First-principles data

## Co2S (space group Fm-3m)
PBE results
density: 7.34 g/cm³
energy above competing phases: 148 meV/atom
cohesive energy: 4.56 eV/atom
states at Fermi level: 0.95 per eV per atom

## UIrGe2 (space group Immm)
r2SCAN results
density: 12.40 g/cm³
energy above competing phases: -66 meV/atom
cohesive energy: 5.73 eV/atom
states at Fermi level: 0.60 per eV per atom

## Cs3AlF6 (space group R-3c)
r2SCAN results
density: 4.16 g/cm³
cohesive energy: 4.48 eV/atom

## BaReO3Cl3 (space group Cc)
r²SCAN+rVV10 results
density: 4.60 g/cm³
energy above competing phases: 17 meV/atom
cohesive energy: 4.89 eV/atom